Calculated properties

Compound, Symmetry, Functional, Result, experiment
monoclinic CuSBr, P2_1/c, hybrid DFT (HSE06), computed minimum direct band gap 0.82 eV, -
trigonal YAcCl6, P-3, hybrid DFT (HSE06), computed minimum direct band gap 5.77 eV, -
tetragonal Tl2MnSe4, I-4, DFT (r2SCAN), computed minimum direct band gap 0.54 eV, -
monoclinic Li5CSe2, C2/m, hybrid DFT (HSE06), computed minimum direct band gap 3.72 eV, -
orthorhombic Li2TiN2, Ibam, hybrid DFT (HSE06), computed minimum direct band gap 3.32 eV; density 2.60 g/cc, -
hexagonal KCaSb, P6_3/mmc, hybrid DFT (HSE06), computed minimum direct band gap 1.37 eV, -
monoclinic La2Ni2O5, C2/c, r2SCAN+U, computed minimum direct band gap 2.43 eV, -
tetragonal Na4AsI, P4/mmm, hybrid DFT (HSE06), computed minimum direct band gap 1.29 eV, -
rhombohedral Ge2SbTe2, R3m, hybrid DFT (HSE06), computed minimum direct band gap 0.67 eV, -
hexagonal lithium zinc antimonide, -, r2SCANh, computed minimum direct band gap 1.18 eV; density 5.32 g/cc; formation energy with respect to competing phases -50 meV/atom, density = 5.222 g/cm³ (GaGeLi type)
tetragonal RbNa2VO4, I-42m, hybrid DFT (HSE06), computed minimum direct band gap 5.51 eV, -
tetragonal PaBO4, I4_1/a, hybrid DFT (HSE06), computed minimum direct band gap 3.98 eV, -